Simulation summary

According to PET-OMat-S (machine-learned potential), CoPtNi6Si8 (Pm) ((001)-plane biaxial strain: -2%) has a volume of 12 Å³/atom.
At the PBEsol level, ordered ZnSe0.5Te0.5 (Cm) shows a volume of 25 Å³/atom.
According to PBEsol, Ge3Si2C (P3m1) has a volume of 18 Å³/atom.
At the r2SCAN level, SrCaCr2O8 (I-4m2) shows a volume of 15 Å³/atom.